DFT results

We ran PBEsol on Zn2GaSc3O8 [Cm] (on the lattice of Zn2GaAl3O8) and found that its hole mass (harmonic mean over directions) is 1.213 m_e. We ran LDA on ordered Ge0.75Si0.25O2 [C2] and found that its hole mass (harmonic mean over directions) is 2.403 m_e. When ordered Hf0.5Zr0.5GeO4 [P2] (sheared by +1.12% between the [010] and [001] axes) is calculated with PBEsol (remark: doubtful), the hole mass (harmonic mean over directions) is 1.628 m_e. We ran GLLB-SC on ilmenite-type magnesium metastannate [R-3] and found that its hole mass (harmonic mean over directions) is 2.112 m_e. When ordered AlAs0.5Sb0.5 [P3m1] ([1-100] axis strained by +2%, remaining dimensions unchanged) is calculated with LDA, the hole mass (harmonic mean over directions) is 0.232 m_e, the energy relative to the unstrained cell is 3.348 meV/atom and the uniaxial stress, positive in tension is 2.147 GPa. We ran r²SCAN on CdZn2Al2O6 [R3m] and found that its hole mass (harmonic mean over directions) is 1.456 m_e. When Ca3GeSe4 [Pmmm] is calculated with PBEsol (remark: doubtful), the hole mass (harmonic mean over directions) is 0.473 m_e. We ran r²SCAN on NaLiNb2O6 [R3] (-2.4% uniaxial strain along [0001]) and found that its hole mass (harmonic mean over directions) is 2.821 m_e. When Ba2ZrPbO6 (barium zirconium lead oxide) [Fm-3m] (biaxially strained by -3% in the (001) plane) is calculated with PBE (remark: doubtful), the hole mass (harmonic mean over directions) is 1.257 m_e. We ran r²SCAN on ordered Hf0.5Zr0.5O2 [P4/mmm] (remark: doubtful) and found that its hole mass (harmonic mean over directions) is 0.788 m_e. We ran PBE on Pb4SnSeTe4 [Imm2] (+1.2% [001] uniaxial strain) and found that its hole mass (harmonic mean over directions) is 0.118 m_e, its energy relative to the unstrained cell is 0.435 meV/atom and its uniaxial stress, positive in tension is 0.347 GPa. When PbGe3Se4 [Pm] is calculated with rev-vdW-DF2, the hole mass (harmonic mean over directions) is 0.424 m_e. When zirconium disulphide [P63mc] is calculated with PBE+D3(BJ), the hole mass (harmonic mean over directions) is 0.689 m_e. We ran LDA on cubic BaCl2 [Fm-3m] and found that its hole mass (harmonic mean over directions) is 1.052 m_e. When Rb2AgInCl6 double perovskite (biaxially strained by -1.5% in the (001) plane) is calculated with r²SCAN (remark: doubtful), the hole mass (harmonic mean over directions) is 0.649 m_e. We ran PBE on ordered ZnS0.5Se0.25Te0.25 [P3m1] and found that its hole mass (harmonic mean over directions) is 0.250 m_e, its shear modulus (Hill average) is 27.12 GPa, its Young's modulus (Hill average) is 70.30 GPa, its elastic constant C11 is 95.37 GPa and its elastic constant C12 is 41.40 GPa. When Ba3ZrTi2O9 (barium zirconium titanium oxide) [Pmm2] is calculated with PBE (remark: doubtful), the hole mass (harmonic mean over directions) is 1.373 m_e. We ran PBE on calcium bromide chloride [P2/m] (+2.4% biaxial strain in (001), no Poisson relaxation) and found that its hole mass (harmonic mean over directions) is 2.221 m_e. When ordered Mg0.4Zn0.6O [R3m] ([0001] axis strained by -3%, remaining dimensions unchanged) is calculated with vdW-DF-cx, the hole mass (harmonic mean over directions) is 0.819 m_e. We ran WC on Li2TaNbO6 [C2] (+1.5% uniaxial strain along [010]) and found that its hole mass (harmonic mean over directions) is 1.447 m_e, its energy relative to the unstrained cell is 1.370 meV/atom and its uniaxial stress, positive in tension is 2.502 GPa. We ran LDA on In4AlGaSe3S3 [Cm] (P = 1.5 GPa) and found that its hole mass (harmonic mean over directions) is 0.297 m_e. We ran r²SCAN on MgSn5O6 (magnesium tin oxide) [Cm] and found that its hole mass (harmonic mean over directions) is 0.827 m_e. We ran PBE on double perovskite Ba2CaMoO6 (remark: doubtful) and found that its hole mass (harmonic mean over directions) is 1.877 m_e. We ran PBEsol on hafnium(IV) silicate [P-6m2] (remark: doubtful) and found that its hole mass (harmonic mean over directions) is 2.104 m_e. We ran r²SCAN on YTaO4 [I-4m2] (on the lattice of ScTaO4) and found that its hole mass (harmonic mean over directions) is 2.166 m_e. When BaPbTiSnO6 [I-4] is calculated with PBEsol (remark: doubtful), the hole mass (harmonic mean over directions) is 1.704 m_e. When antifluorite diberyllium carbide is calculated with r²SCAN, the hole mass (harmonic mean over directions) is 0.298 m_e. When ZrWO5 (zirconium tungsten oxide) [I4mm] is calculated with PBEsol (remark: doubtful), the hole mass (harmonic mean over directions) is 1.555 m_e. When Al6Sb5As [Pm] (-3% [100] uniaxial strain) is calculated with PBEsol, the hole mass (harmonic mean over directions) is 0.179 m_e, the energy relative to the unstrained cell is 6.309 meV/atom and the uniaxial stress, positive in tension is -2.346 GPa. When TlO4Cl [F-43m] (+3% biaxial strain in the (001) plane) is calculated with PBE (remark: doubtful), the hole mass (harmonic mean over directions) is 3.541 m_e. When KAgMnS2 (potassium silver manganese sulfide) [I-4m2] is calculated with PW91 (remark: not the ground state), the hole mass (harmonic mean over directions) is 1.653 m_e and the largest spin moment on one atom is 4.291 μB. We ran PBEsol on ordered Sr0.5Ca0.5TiO3 [I-42m] (remark: doubtful) and found that its hole mass (harmonic mean over directions) is 1.871 m_e.